r2SCAN gives Ni1 Rh2 Sb1 [I4/mmm] an electronic DOS at the Fermi energy of 0.69 per eV per atom. r2SCAN gives Ca1 Cu1 Ga1 [C2/m] an electronic DOS at the Fermi energy of 0.43 per eV per atom. r2SCAN gives Al4 La1 Y1 [F-43m] an electronic DOS at the Fermi energy of 0.81 per eV per atom. r²SCAN+rVV10 predicts that Br7 Cu2 Fr3 [I4/mmm] has an electronic DOS at the Fermi energy of 0.24 per eV per atom. r2SCAN predicts that YNi3AlB [P6/mmm] has an electronic DOS at the Fermi energy of 0.63 per eV per atom. r2SCAN predicts that Fe6 Hf5 Sc1 [Immm] has an electronic DOS at the Fermi energy of 0.19 per eV per atom. r²SCAN+U+rVV10 gives Cr2 F12 Rb1 [P1] an electronic DOS at the Fermi energy of 0.49 per eV per atom. r2SCAN gives La2Cu4AgAl3 [P-4m2] an electronic DOS at the Fermi energy of 0.65 per eV per atom. r2SCAN predicts that Co1 Rh1 Sn4 [C2/c] has an electronic DOS at the Fermi energy of 0.29 per eV per atom. r2SCAN gives Ag1 Au4 Y5 [P4/mmm] an electronic DOS at the Fermi energy of 0.52 per eV per atom. r2SCAN predicts that Cr2Pd4Pt3 [C2/m] has an electronic DOS at the Fermi energy of 1.13 per eV per atom. r2SCAN gives Mg1 Sc2 Zn2 [P4/mbm] an electronic DOS at the Fermi energy of 0.59 per eV per atom.